First-principles data

Calculations on the reaction H(g) → H(surface) on Nb(110) + 4.3 H/nm² (adsorbed on the bare surface) (0.92 nm² surface cell) with r2SCAN+rVV10 (remark: this method missed its lab check) yield a cumulative average reaction energy up to this coverage, starting from zero of -3.43 eV.